First-principles data

Task: estimate the HISS result for UPt5 in F-43m.
Answer: total magnetic moment per atom 0.31 μB/atom

Q: What does HSEsol give for a (010)-oriented surface of Ag2Cu2TeO6 in C2/m (t_film = 8.8 Å) (remark: not the ground state)?
A: The total magnetic moment per atom is 0.18 μB/atom.